1. Cu(111) (clean surface), surface Cu atom (bonded to 9 Cu, and to Al of the adsorbate; level with the adsorbate-free surface's top heavy atom; one of 2 alike) beside intact adsorbed AlMe2F, coverage 1.14 per nm²: PBEsol ΔSCF on r2SCAN+rVV10 geometries (remark: its lab check passed, but had no case like this) E_B(Cu 2p3/2) (E_F = 0, calibrated to one experimental line) 932.72 eV, binding energy offset of the copper 2p3/2 photoemission peak from the substrate's own peak -0.09 eV